Crystal	Space group	Theory	Remark	Mean electron mass [electron masses]
orthorhombic MgSnZn2O4	No. 25	vdW-DF2	-	0.63
BeIn2SiN4	I-42m	hybrid DFT (HSE06)	-	0.24
orthorhombic Cd3ZnS2Te2	No. 25	DFT-PBEsol	-	0.07
tetragonal BaGa2SiN4	No. 121	TASK	-	0.21
HgZn2SSe2	P3m1	MS-B86bl	doubtful: the gap is so narrow that the bands may be inverted	0.05
orthorhombic MgCd3Te2S2	No. 42	AM05	-	0.12
trigonal BaH2CdO2Cl2	No. 156	DFT-PBEsol	-	0.43
tetragonal SrCa3S4	No. 123	DFT-PBEsol	doubtful	0.40
tetragonal calcium thioaluminate	No. 111	DFT (LDA)	-	0.32
BeNaAgSiSe4	I-4	DFT-PBEsol	-	0.16
monoclinic YSc2Al2N5	No. 8	MVS	-	0.34
cubic Li2HgSe	No. 225	DFT (r2SCAN)	-	0.13